3R-CaGe2 [R-3m]
functional: LDA
calculated electronic band gap: 0.00 eV

triclinic CdGe2O5 [P-1]
functional: r2SCAN+D3(BJ)-ATM
calculated electronic band gap: 2.51 eV